{"compound": "Pt5Rh4", "space_group": "I4/mmm, #139", "method": "DFT-r2SCAN", "site moments (Rh) [μB]": 0.83}
{"compound": "SnPdRhLaSb", "space_group": "P4/nmm, #129", "method": "DFT-r2SCAN", "site moments (Rh) [μB]": 0.39}